{"compound": "CoMoSi", "space_group": "Pnma", "method": "LAK", "remark": "doubtful: it includes the strain energy of another functional's geometry", "formation energy [eV per atom]": -0.28}
{"compound": "NpLi3S4", "space_group": "Pmmm", "method": "PBEsol+SOC", "DOS within ~0.4 eV of E_F [states/eV per atom]": 0.748, "highest spin moment of any atom [Bohr magnetons]": 2.184, "maximum absolute local orbital moment [Bohr magnetons]": 2.839, "energy per atom referenced to the Fmmm atomic arrangement [meV/atom]": 97.91}
{"compound": "CsCl-type PdMn", "system": "(001) plane strained biaxially by -2.4%", "method": "HSE06", "remark": "not the ground state", "calculated bandgap [eV]": 0.00, "measured": "unstrained PdMn (P4/mmm): band gap 0 eV (metallic, no gap)"}
{"compound": "WCrZr10", "space_group": "P-1", "method": "r²SCAN", "remark": "doubtful: the result may have an error that comes from the set-up or the analysis", "largest Zr–ligand distance in the first coordination shell [angstrom]": 3.714}
{"compound": "H5NCl2", "space_group": "Imm2", "method": "r2SCAN+D3(BJ)", "V/N [Å3/atom]": 13.6}
{"compound": "gold monocyanide (AuCN)", "space_group": "P6mm", "method": "RPA@r2SCAN", "formation energy [eV per atom]": 0.45}
{"compound": "φ-AgIn2", "space_group": "I4/mcm", "system": "+1.5% uniaxial strain along [110]", "method": "HSE06", "DOS within ~0.2 eV of E_F [states/eV per atom]": 0.327}
{"compound": "zirconium silicon telluride (ZrSiTe)", "system": "atomically thin sheet, uniaxial strain of +3% parallel to the shortest primitive vector, no Poisson relaxation", "method": "CHGNet 0.3.0 (machine-learned potential)", "remark": "without LO-TO splitting", "highest Γ-point phonon frequency [cm⁻¹]": 290}
{"compound": "Co5Zr", "space_group": "F-43m", "method": "r²SCAN", "V/N [Å3/atom]": 12.6}
{"compound": "α-As2Te3", "space_group": "C2/m", "system": "+3% shear strain between [001] and [010]", "method": "r2SCAN+rVV10", "calculated direct band gap [eV]": 0.595, "measured": "unstrained As2Te3 (C2/m): band gap 1.0 eV (298 K)"}
{"compound": "CaTeF6", "space_group": "C2/m", "method": "MS1", "calculated bandgap [eV]": 4.65}
{"compound": "SbAlO3", "space_group": "R3m", "method": "vdW-DF-cx", "calculated bandgap [eV]": 3.12}
{"compound": "C28H26Sn2", "space_group": "P-1", "method": "r2SCAN+D3(BJ)", "remark": "doubtful", "hole effective mass (harmonic mean over directions) [m_0]": 3.196}
{"compound": "Sn2Ni4Ir2C", "space_group": "P4/mmm", "method": "r²SCAN", "DOS within ~0.2 eV of E_F [states/eV per atom]": 0.613}
{"compound": "Cu2AgRbH4", "space_group": "F-43m", "method": "r²SCAN", "V/N [Å3/atom]": 13.0}
{"compound": "Mo6NbTa5", "space_group": "Immm", "system": "(100) plane strained biaxially by -1.5%", "method": "MACE-MPA-0 (machine-learned potential)", "V/N [Å3/atom]": 16.7}
{"compound": "Sn4CuNi2", "space_group": "R-3m", "method": "optPBE-vdW", "DOS within ~0.2 eV of E_F [states/eV per atom]": 0.413}
{"compound": "Po3AsP", "space_group": "P2/c", "system": "(100) plane strained biaxially by +2.25%", "method": "rev-vdW-DF2", "energy relative to the unstrained structure [meV/atom]": 5.398, "average in-plane stress (tensile positive) [GPa]": 1.157}
{"compound": "IrRu", "space_group": "P-3m1", "method": "r²SCAN", "crystallographic density D_x [g/cc]": 17.55, "mean NN distance [angstrom]": 2.658, "lattice parameter a [angstrom]": 2.719, "unit cell dimension c [angstrom]": 17.34, "avg. NN distance at the Ir site (12 neighbors) [angstrom]": 2.715}
{"compound": "InRhFeHf", "space_group": "F-43m", "method": "r²SCAN", "formation energy [eV per atom]": -0.40}
{"compound": "Sn5AuNi4", "space_group": "P4/mmm", "method": "r²SCAN", "remark": "doubtful: it includes the strain energy of another functional's geometry", "formation energy [eV per atom]": 0.11}
{"compound": "MgSc2SiO6", "space_group": "P-6m2", "method": "HSE06", "formation energy [eV per atom]": -3.10}
{"compound": "silicon tetrahydride (SiH4)", "space_group": "I-43m", "method": "r2SCAN+D3(BJ)", "strong-absorption onset (α = 10 μm⁻¹) [eV]": 7.343, "589 nm reflectivity [%]": 5.505, "RI at 589 nm": 1.613, "k (589 nm)": 0.000, "RI at 193 nm": 2.092, "k (193 nm)": 0.000}
{"compound": "CuNi5", "space_group": "P4/mmm", "method": "SevenNet-l3i5 (machine-learned potential)", "formation energy [eV per atom]": 0.00}